First-principles data

According to revTPSS, AlB2-type WB2 has a density of states within about 0.2 eV of the Fermi level of 0.451 states/eV per atom and a mean Fermi velocity of 7.390 10⁵ m/s.
At the WC level, KLaTa2O6 (P4/mmm) shows a density of states within about 0.2 eV of the Fermi level of 0.282 states/eV per atom.
According to WC, Rb4PCl (P-6m2) (same cell size and shape as Cs4PCl) (remark: doubtful) has a density of states within about 0.2 eV of the Fermi level of 0.061 states/eV per atom.
At the DFT-PBEsol level, rock-salt SnSb (Fm-3m) (remark: doubtful) shows a density of states within about 0.2 eV of the Fermi level of 0.458 states/eV per atom.
According to DFT-r2SCAN, Ti6GaPb (P-6m2) (uniaxial strain ε = +2% along [11-20]) (remark: doubtful) has a density of states within about 0.2 eV of the Fermi level of 0.762 states/eV per atom.
According to LAK, WVO4 (Cmmm) has a density of states within about 0.2 eV of the Fermi level of 0.268 states/eV per atom, a spin polarisation near the Fermi level of 73.30 % and a largest spin moment on one atom of 1.797 μB.
According to DFT-r2SCAN, TiGeSi (F222) has a density of states within about 0.2 eV of the Fermi level of 0.337 states/eV per atom.
According to DFT-PBEsol, B1 SiC has a density of states within about 0.2 eV of the Fermi level of 0.136 states/eV per atom and an energy relative to the R3m structure of 654.9 meV/atom.
At the LAK level, SnSi4CGe4 (R3m) shows a density of states within about 0.2 eV of the Fermi level of 0.085 states/eV per atom.
According to DFT-PBEsol, ordered Sn0.3Si0.7 (I-4m2) (uniaxial strain ε = +1.5% along [001]) has a density of states within about 0.2 eV of the Fermi level of 0.168 states/eV per atom, an energy relative to the unstrained cell of 1.427 meV/atom and a uniaxial stress, positive in tension of 1.206 GPa.
At the DFT-PBE level, W2CuAl5 (P4/mmm) (+1.6% uniaxial strain along [100]) shows a density of states within about 0.2 eV of the Fermi level of 0.124 states/eV per atom, an energy relative to the unstrained cell of 2.019 meV/atom and a uniaxial stress, positive in tension of 2.734 GPa.
At the DFT-PBE level, CsCl-type YZn shows a density of states within about 0.2 eV of the Fermi level of 1.123 states/eV per atom and a mean Fermi velocity of 3.071 10⁵ m/s.